Simulation summary

Formula, Symmetry, Functional, Result, measured
NiMn2N3, Immm, r2SCAN, D_calc 6.58 g/cm^3; energy relative to competing phases 95 meV per atom; cohesion energy 4.55 eV per atom; DOS at EF 0.28 per eV per atom, -
Li3MgHf12N16, Immm, r2SCAN, D_calc 11.20 g/cm^3; energy relative to competing phases 6 meV per atom; cohesion energy 6.80 eV per atom; DOS at EF 0.16 per eV per atom, -
magnesium germanium nitride, I-42d, r2SCAN, D_calc 4.43 g/cm^3; energy relative to competing phases 27 meV per atom; cohesion energy 4.50 eV per atom, "MgGeN2 (Pna21): density 4.41 g/cm³ (X-ray density, X-ray powder diffraction)"
Pd2AgZn, I4/mmm, r2SCAN, D_calc 10.62 g/cm^3; energy relative to competing phases 60 meV per atom; cohesion energy 3.45 eV per atom; DOS at EF 0.21 per eV per atom, -